Simulation summary

When La3AuZn2 (space group P4/mmm) is calculated with HSE06 hybrid DFT, the calculated VBM–CBM gap is 0.00 eV.

We ran DFT (PBEsol) on cubic TaFe2In (space group Fm-3m) and found that its bulk modulus B_0 is 222 GPa.

When beta-ZrSi (space group Cmcm) (+3% biaxial strain parallel to (010), zero out-of-plane strain) is calculated with r2SCAN meta-GGA, the density of electronic states g(E) within roughly 0.2 eV on either side of the Fermi level is 0.311 states/eV per atom, the E_strained − E_unstrained is 33.28 meV/atom and the average of the two in-plane principal stresses (tension taken as positive) is 9.331 GPa.

We ran r2SCAN meta-GGA on AgPt3 (space group Pmmm) (remark: without LO-TO splitting) and found that its highest-frequency Γ mode without LO–TO splitting is 190 cm⁻¹.

We ran DFT (PBEsol) on orthorhombic YScB4 (space group Pmma) (2/2 SL) and found that its formation energy from the elements is -0.73 eV per atom.

When monoclinic Cs2Li3I5 (space group C2/m) (at 8 GPa) is calculated with DFT (PBEsol), the static dielectric constant κ is 7.8.

When tetragonal SrAl2Te4 (space group I422) ((001) in-plane biaxial strain of -0.75%) is calculated with r2SCAN meta-GGA (remark: without LO-TO splitting), the highest-frequency Γ mode without LO–TO splitting is 352 cm⁻¹.

We ran HSE06 hybrid DFT on tetragonal Cu5InGe (space group P4/mmm) and found that its density of electronic states g(E) within roughly 0.2 eV on either side of the Fermi level is 0.239 states/eV per atom.

We ran r2SCAN meta-GGA on γ-CuTi-type TiAg (+1.6% [110] uniaxial strain) and found that its minimum optical phonon frequency ω_min at the Γ point (imaginary modes negative) is 89.19 cm⁻¹.

We ran r²SCAN+SOC on tetragonal ScTaAg8 (space group P4/m) and found that its density of electronic states g(E) within roughly 0.2 eV on either side of the Fermi level is 0.331 states/eV per atom.

When trigonal AlB2P3 (space group P3m1) (+1.5% [0001] uniaxial strain) is calculated with PET-OMat-S (machine-learned potential), the E_strained − E_unstrained is 2.536 meV/atom and the applied uniaxial stress (σ > 0 for tension) is 3.748 GPa.

When orthorhombic Nb11Ni (space group Immm) is calculated with r2SCAN meta-GGA, the crystal density is 8.602 g/cc, the mean distance to the closest neighbouring atom is 2.786 Å, the lattice parameter a is 4.659 Å, the lattice parameter b is 6.530 Å, the c-axis lattice parameter is 13.72 Å and the ⟨d⟩ from the Ni site to its 8 NNs is 2.809 Å.